Calculated properties

crystal	symmetry	functional	result
Mg2BN2Br	P-6m2	DFT-r2SCAN	net moment 0.0 μB per atom
monoclinic AlGa₃O₆	P2₁/m, #11	DFT-r2SCAN	shear modulus 86 GPa; Young's modulus 223 GPa
orthorhombic Th₂Cs₂Se₅	Cmc2₁, #36	r2SCAN+rVV10	density 5.63 g/cm³; energy above competing phases 33 meV/atom; cohesive energy 4.97 eV/atom
Fe3NiGe6	P-4c2	DFT-r2SCAN	volume 14 Å³ per atom
rhombohedral HfIn₄Se₂S₆	R3m, #160	r2SCAN+rVV10	bulk modulus 56 GPa
hexagonal WB₃(202̄3)	P6₃/mmc, #194	DFT-r2SCAN	surface energy 3.2 J/m²
rhombohedral Sc₆PtCaI₁₂	R3̄, #148	DFT-HSE06	theoretical least direct gap 1.45 eV
CuTi11O24	Immm	r2SCAN+U	largest atomic moment 0.89 μB; magnetisation 0.00 T; size of the spin polarisation at Fermi level 0.00 %; lead of parallel spins over the best other order -37 meV per magnetic atom